DFT results

Q: What does r2SCAN meta-GGA give for SrCu₂S₂ [P-3m1]?
A: The calculated density is 4.992 g/cm^3, the mean nearest-neighbour (NN) spacing is 2.498 angstrom, the a-axis lattice constant is 3.979 angstrom, the lattice parameter c is 6.766 angstrom and the avg. NN distance at the Cu site (4 neighbors) is 2.394 angstrom.

Task: estimate the DFT (PBEsol) result for BaLuMn₂O₆ [P4/mmm].
Answer: calculated density 7.730 g/cm^3, mean nearest-neighbour (NN) spacing 2.043 angstrom, a-axis lattice constant 3.824 angstrom, lattice parameter c 7.613 angstrom and avg. NN distance at the Lu site (12 neighbors) 2.592 angstrom

Task: estimate the r2SCAN+D3(BJ) result for ordered Zr₀.₂₅Ti₀.₇₅S₂ [R-3m].
Answer: calculated density 3.296 g/cm^3, mean nearest-neighbour (NN) spacing 2.438 angstrom, a-axis lattice constant 6.957 angstrom, lattice parameter c 17.72 angstrom and avg. NN distance at the S site (3 neighbors) 2.455 angstrom

Task: estimate the r2SCAN+D3(BJ) result for ZrPt₂Se₆ [P-31m].
Answer: calculated density 7.361 g/cm^3, mean nearest-neighbour (NN) spacing 2.546 angstrom, a-axis lattice constant 6.306 angstrom, lattice parameter c 6.257 angstrom and avg. NN distance at the Pt site (6 neighbors) 2.528 angstrom

Q: What does DFT (PBEsol) give for CuPdAu₂In [P3m1]?
A: The calculated density is 12.75 g/cm^3, the mean nearest-neighbour (NN) spacing is 2.650 angstrom, the a-axis lattice constant is 4.270 angstrom, the lattice parameter c is 5.597 angstrom and the avg. NN distance at the Cu site (6 neighbors) is 2.581 angstrom.

Task: estimate the r2SCAN meta-GGA result for CaScTl6 [P4/mmm].
Answer: calculated density 10.28 g/cm^3, mean nearest-neighbour (NN) spacing 3.300 angstrom, a-axis lattice constant 4.724 angstrom, lattice parameter c 9.494 angstrom and avg. NN distance at the Tl site (12 neighbors) 3.346 angstrom

Q: What does r2SCAN meta-GGA give for Mo₃NbAl₂N₂ [P3m1]?
A: The calculated density is 7.358 g/cm^3, the mean nearest-neighbour (NN) spacing is 2.315 angstrom, the a-axis lattice constant is 2.878 angstrom, the lattice parameter c is 14.56 angstrom and the avg. NN distance at the Mo site (3 neighbors) is 2.155 angstrom.

Task: estimate the DFT (PBEsol) result for FeIr₂Co [Pmmn].
Answer: calculated density 16.94 g/cm^3, mean nearest-neighbour (NN) spacing 2.533 angstrom, a-axis lattice constant 4.158 angstrom, cell parameter along the b axis 5.311 angstrom, lattice parameter c 4.431 angstrom and avg. NN distance at the Fe site (12 neighbors) 2.582 angstrom

Task: estimate the DFT (PBEsol) result for Mn₂Mo₂Cr₃Ru [Pmmm] (remark: doubtful).
Answer: calculated density 9.129 g/cm^3, mean nearest-neighbour (NN) spacing 2.516 angstrom, a-axis lattice constant 2.980 angstrom, cell parameter along the b axis 4.122 angstrom, lattice parameter c 8.277 angstrom and avg. NN distance at the Mo site (14 neighbors) 2.716 angstrom

Task: estimate the r2SCAN meta-GGA result for Sn4Pb2S3Te3 [P2/m].
Answer: calculated density 6.293 g/cm^3, mean nearest-neighbour (NN) spacing 2.894 angstrom, a-axis lattice constant 7.671 angstrom, cell parameter along the b axis 4.334 angstrom, lattice parameter c 10.86 angstrom and β angle of the conventional unit cell 90.32 deg

Task: estimate the HSE06 hybrid DFT result for Pb₃Cd₂Se₅ [R-3m].
Answer: calculated density 7.736 g/cm^3, mean nearest-neighbour (NN) spacing 2.950 angstrom, a-axis lattice constant 4.227 angstrom, lattice parameter c 51.66 angstrom and avg. NN distance at the Se site (6 neighbors) 2.990 angstrom

Task: estimate the DFT (PBEsol) result for ordered In₀.₅Al₀.₅Sb [Cm].
Answer: calculated density 6.441 g/cm^3, mean nearest-neighbour (NN) spacing 2.840 angstrom, a-axis lattice constant 6.411 angstrom, cell parameter along the b axis 5.596 angstrom, lattice parameter c 6.319 angstrom and β angle of the conventional unit cell 118.8 deg

Task: estimate the r2SCAN meta-GGA result for ordered SnHgSe₀.₅Te₁.₅ [Cmmm].
Answer: calculated density 7.904 g/cm^3, mean nearest-neighbour (NN) spacing 3.022 angstrom, a-axis lattice constant 8.596 angstrom, cell parameter along the b axis 12.49 angstrom, lattice parameter c 4.306 angstrom and avg. NN distance at the Hg site (6 neighbors) 3.069 angstrom

Task: estimate the DFT (PBEsol) result for NiAu₅ [P2/m].
Answer: calculated density 17.82 g/cm^3, mean nearest-neighbour (NN) spacing 2.782 angstrom, a-axis lattice constant 4.033 angstrom, cell parameter along the b axis 4.035 angstrom, lattice parameter c 6.290 angstrom and β angle of the conventional unit cell 108.3 deg

Task: estimate the r2SCAN meta-GGA result for CaIrO3-type Ga₂O₃ [Cmcm].
Answer: calculated density 6.715 g/cm^3, mean nearest-neighbour (NN) spacing 1.956 angstrom, a-axis lattice constant 2.782 angstrom, cell parameter along the b axis 9.265 angstrom, lattice parameter c 7.193 angstrom and avg. NN distance at the Ga site (6 neighbors) 2.030 angstrom
As measured, Ga2O3 (alpha, R-3c) has a density of 6.44 g/cm³.

Task: estimate the r2SCAN meta-GGA result for Co₂InAg₃Au₄ [Amm2] (remark: not the ground state).
Answer: calculated density 13.40 g/cm^3, mean nearest-neighbour (NN) spacing 2.779 angstrom, a-axis lattice constant 4.117 angstrom, cell parameter along the b axis 4.123 angstrom, lattice parameter c 19.63 angstrom and avg. NN distance at the Au site (13 neighbors) 2.901 angstrom

Q: What does r2SCAN+rVV10 give for ordered MnCl₀.₅I₂.₅ [Amm2]?
A: The calculated density is 4.884 g/cm^3, the mean nearest-neighbour (NN) spacing is 2.644 angstrom, the a-axis lattice constant is 6.563 angstrom, the cell parameter along the b axis is 11.98 angstrom, the lattice parameter c is 6.746 angstrom and the average distance from the Mn site to the atoms in its nearest-neighbour shell is 2.412 angstrom.

Q: What does r2SCAN meta-GGA give for Sb4SSe5 [C2/m]?
A: The calculated density is 5.205 g/cm^3, the mean nearest-neighbour (NN) spacing is 2.649 angstrom, the a-axis lattice constant is 18.44 angstrom, the cell parameter along the b axis is 4.050 angstrom, the lattice parameter c is 7.949 angstrom and the β angle of the conventional unit cell is 100.8 deg.

Q: What does DFT (PBEsol) give for LaPb₂ [Cmmm]?
A: The calculated density is 10.30 g/cm^3, the mean nearest-neighbour (NN) spacing is 3.319 angstrom, the a-axis lattice constant is 4.704 angstrom, the cell parameter along the b axis is 15.74 angstrom, the lattice parameter c is 4.821 angstrom and the average distance from the Pb site to the atoms in its nearest-neighbour shell is 3.448 angstrom.

Task: estimate the r2SCAN meta-GGA result for BaPbHfNbO₆ [P4/nmm].
Answer: calculated density 8.512 g/cm^3, mean nearest-neighbour (NN) spacing 2.206 angstrom, a-axis lattice constant 5.812 angstrom and lattice parameter c 8.222 angstrom

Q: What does r2SCAN meta-GGA give for Ta₇Ni [Im-3m] ((110) biaxial strain, ε = +2.25%)?
A: The calculated density is 15.82 g/cm^3, the mean nearest-neighbour (NN) spacing is 2.783 angstrom, the shortest bond length from Ta to its first coordination sphere is 2.783 angstrom, the longest Ta–neighbour distance in the first coordination sphere is 2.873 angstrom and the strain perpendicular to the (110) plane is -2.641 %.

Task: estimate the r2SCAN meta-GGA result for CoCu₃Pt₄ [P4/mmm].
Answer: calculated density 15.85 g/cm^3, mean nearest-neighbour (NN) spacing 2.633 angstrom, a-axis lattice constant 2.740 angstrom, lattice parameter c 14.37 angstrom and avg. NN distance at the Pt site (14 neighbors) 2.806 angstrom

Q: What does r2SCAN meta-GGA give for Mg2AgAl [P63/mmc]?
A: The calculated density is 3.974 g/cm^3, the mean nearest-neighbour (NN) spacing is 2.741 angstrom, the a-axis lattice constant is 4.529 angstrom, the lattice parameter c is 8.631 angstrom and the avg. NN distance at the Ag site (11 neighbors) is 2.865 angstrom.

Task: estimate the r2SCAN meta-GGA result for LiAu₂F₄ [Fd-3m].
Answer: calculated density 8.023 g/cm^3, mean nearest-neighbour (NN) spacing 2.014 angstrom, a-axis lattice constant 9.243 angstrom and avg. NN distance at the Au site (6 neighbors) 2.393 angstrom

Q: What does DFT (PBEsol) give for Co₂RuSi₂ [R3m]?
A: The calculated density is 8.036 g/cm^3, the mean nearest-neighbour (NN) spacing is 2.305 angstrom, the a-axis lattice constant is 3.862 angstrom, the lattice parameter c is 13.20 angstrom and the avg. NN distance at the Ru site (14 neighbors) is 2.661 angstrom.

Task: estimate the r2SCAN meta-GGA result for Ta₂Nb₇ [C2/m] (6 GPa).
Answer: calculated density 10.69 g/cm^3, mean nearest-neighbour (NN) spacing 2.802 angstrom, shortest bond length from Nb to its first coordination sphere 2.789 angstrom, longest Nb–neighbour distance in the first coordination sphere 3.322 angstrom and ΔV/V0 -3.086 %

Task: estimate the rev-vdW-DF2 result for ReSn₃S₆Se₂ [Pm].
Answer: calculated density 5.395 g/cm^3, mean nearest-neighbour (NN) spacing 2.517 angstrom, a-axis lattice constant 6.520 angstrom, cell parameter along the b axis 3.660 angstrom, lattice parameter c 11.51 angstrom and β angle of the conventional unit cell 90.52 deg

Q: What does HSE06 hybrid DFT give for Pb₃Hf₂S₇ [I4/mmm]?
A: The calculated density is 6.757 g/cm^3, the mean nearest-neighbour (NN) spacing is 2.604 angstrom, the a-axis lattice constant is 4.926 angstrom, the lattice parameter c is 24.37 angstrom and the average distance from the Pb site to the atoms in its nearest-neighbour shell is 3.356 angstrom.

Q: What does r2SCAN meta-GGA give for SrPd2CdAl [I-4m2]?
A: The calculated density is 6.771 g/cm^3, the mean nearest-neighbour (NN) spacing is 2.787 angstrom and the avg. NN distance at the Cd site (4 neighbors) is 2.647 angstrom.

Task: estimate the HSE06+D3 result for C₆H₁₀N₄O [P-1] (1 GPa).
Answer: calculated density 1.392 g/cm^3, mean nearest-neighbour (NN) spacing 1.116 angstrom, shortest bond length from N to its first coordination sphere 1.010 angstrom, longest N–neighbour distance in the first coordination sphere 1.163 angstrom and ΔV/V0 -12.13 %

Q: What does HSE06+D3 give for ordered MoS₀.₅Se₁.₅ [Pmn2₁]?
A: The calculated density is 6.534 g/cm^3, the mean nearest-neighbour (NN) spacing is 2.463 angstrom, the a-axis lattice constant is 3.229 angstrom, the cell parameter along the b axis is 12.98 angstrom and the lattice parameter c is 5.587 angstrom.

Task: estimate the r2SCAN meta-GGA result for Y₂Hg₂In [P4/mbm].
Answer: calculated density 9.054 g/cm^3, mean nearest-neighbour (NN) spacing 2.992 angstrom, a-axis lattice constant 7.920 angstrom, lattice parameter c 4.057 angstrom and avg. NN distance at the Hg site (9 neighbors) 3.082 angstrom